First-principles data

- first transition state in the aqueous cleavage of the Si-O bond of Si(OH)3-OSi(NH2)3 (a cluster model of silicon oxynitride) by HF with H3O⁺, 3 further explicit waters, etchant at 1 mol/L, its parts already together, associative path; at this point: Si-F forms: ωB97M-V/SMD//B3LYP-D4 Si-O Wiberg bond order (bond to the leaving group) 0.64, net atomic charge of the silicon centre from intrinsic atomic orbitals 1.93 e, intrinsic atomic orbital (IAO) charge of the departing oxygen -0.99 e, Si-F WBO (bond being formed) 0.21
- first transition state in the aqueous cleavage of the Si-O bond of Si(OSiH3)(CH3)2-OSiH3 (a cluster model of a low-k organosilicate) by water (helped by NH3), 3 further explicit waters, etchant at 1 mol/L, associative path; at this point: Si-O forms and H transfer: ωB97M-V/SMD//B3LYP-D4 Si-O Wiberg bond order (bond to the leaving group) 0.68, net atomic charge of the silicon centre from intrinsic atomic orbitals 1.64 e, intrinsic atomic orbital (IAO) charge of the departing oxygen -1.00 e, Si-O WBO (bond being formed) 0.33
- the third intermediate in the aqueous cleavage of the Si-O bond of Si(OH)F2-OSiH3 (a cluster model of SiO2) by acid hydrolysis with H3O⁺, 2 further explicit waters, etchant at 1 mol/L, associative path; at this point: adduct: ωB97M-V/SMD//B3LYP-D4 Si-O Wiberg bond order (bond to the leaving group) 0.38, net atomic charge of the silicon centre from intrinsic atomic orbitals 2.00 e, intrinsic atomic orbital (IAO) charge of the departing oxygen -0.83 e
- second intermediate of Si–O bond scission in Si(OH)F₂–OSi(OH)₃ (SiO₂ cluster model) by OH⁻ plus N(CH₃)₄⁺ in aqueous solution, 3 further explicit waters, etchant at 1 mol/L, its parts already together, associative path; at this point: adduct: ωB97M-V/SMD//B3LYP-D4 Si-O Wiberg bond order (bond to the leaving group) 0.66, net atomic charge of the silicon centre from intrinsic atomic orbitals 1.94 e, intrinsic atomic orbital (IAO) charge of the departing oxygen -1.03 e
- second transition state in the aqueous cleavage of the Si-O bond of Si(CH2NH2)(OH)2-OSiH3 (a cluster model of a low-k film or a silane's monolayer) by H3PO4, 3 further explicit waters, etchant at 1 mol/L, associative path; at this point: Si-O breaks and H transfer: ωB97M-V/SMD//B3LYP-D4 Si-O Wiberg bond order (bond to the leaving group) 0.38, net atomic charge of the silicon centre from intrinsic atomic orbitals 1.78 e, intrinsic atomic orbital (IAO) charge of the departing oxygen -0.89 e
- transition state in the aqueous cleavage of the Si-O bond of Si(C(CH3)3)(CH3)2-OSiH3 (a cluster model of a silylated oxide or low-k film) by HF2⁻, 3 further explicit waters, etchant at 1 mol/L, direct path with no adduct; at this point: Si-F forms, Si-O breaks and H transfer: ωB97M-V/SMD//B3LYP-D4 Si-O Wiberg bond order (bond to the leaving group) 0.52, net atomic charge of the silicon centre from intrinsic atomic orbitals 1.49 e, intrinsic atomic orbital (IAO) charge of the departing oxygen -0.95 e, Si-F WBO (bond being formed) 0.18
- first saddle point on the aqueous acid-hydrolysis path with H₃O⁺ for Si-O bond cleavage in the SiO₂ model cluster Si(OSiH₃)(OH)₂-OSiH₃, 6 further explicit waters, etchant at 1 mol/L, associative path; at this point: Si-O forms: ωB97M-V/SMD//B3LYP-D4 Si-O Wiberg bond order (bond to the leaving group) 0.64, net atomic charge of the silicon centre from intrinsic atomic orbitals 1.90 e, intrinsic atomic orbital (IAO) charge of the departing oxygen -1.01 e, Si-O WBO (bond being formed) 0.21
- the intermediate in the aqueous cleavage of the Si-O bond of Si(CF3)(OH)2-OSiH3 (a cluster model of a low-k film or a silane's monolayer) by F⁻, 3 further explicit waters, etchant at 1 mol/L, associative path; at this point: adduct: ωB97M-V/SMD//B3LYP-D4 Si-O Wiberg bond order (bond to the leaving group) 0.64, net atomic charge of the silicon centre from intrinsic atomic orbitals 1.78 e, intrinsic atomic orbital (IAO) charge of the departing oxygen -1.03 e, Si–F Wiberg index for the newly created bond 0.47
- first transition state in the aqueous cleavage of the Si-O bond of Si(C2H5)(CH3)2-OSiH3 (a cluster model of a silylated oxide or low-k film) by HF2⁻, 3 further explicit waters, etchant at 1 mol/L, associative path; at this point: Si-F forms: ωB97M-V/SMD//B3LYP-D4 Si-O Wiberg bond order (bond to the leaving group) 0.51, net atomic charge of the silicon centre from intrinsic atomic orbitals 1.52 e, intrinsic atomic orbital (IAO) charge of the departing oxygen -0.97 e, Si-F WBO (bond being formed) 0.20
- first transition state in the aqueous cleavage of the Si-O bond of SiH3-OH by OH⁻, 3 further explicit waters, etchant at 1 mol/L, associative path; at this point: Si-O forms: ωB97M-V/SMD//B3LYP-D4 Si-O Wiberg bond order (bond to the leaving group) 0.73, net atomic charge of the silicon centre from intrinsic atomic orbitals 1.02 e, intrinsic atomic orbital (IAO) charge of the departing oxygen -0.93 e, Si-O WBO (bond being formed) 0.16
- the second intermediate in the aqueous cleavage of the Si-O bond of Si(OH)3-OSiH3 (a cluster model of SiO2) by H3PO4, 1 further explicit water, etchant at 1 mol/L, associative path; at this point: adduct: ωB97M-V/SMD//B3LYP-D4 Si-O Wiberg bond order (bond to the leaving group) 0.38, net atomic charge of the silicon centre from intrinsic atomic orbitals 1.88 e, intrinsic atomic orbital (IAO) charge of the departing oxygen -0.84 e
- third transition state in the aqueous cleavage of the Si-O bond of Si(NH2)(OH)2-OSiH3 (a cluster model of silicon oxynitride) by HF with HCl, 3 further explicit waters, etchant at 1 mol/L, its parts already together, associative path; at this point: Si-O breaks: ωB97M-V/SMD//B3LYP-D4 Si-O Wiberg bond order (bond to the leaving group) 0.22, net atomic charge of the silicon centre from intrinsic atomic orbitals 1.94 e, intrinsic atomic orbital (IAO) charge of the departing oxygen -0.86 e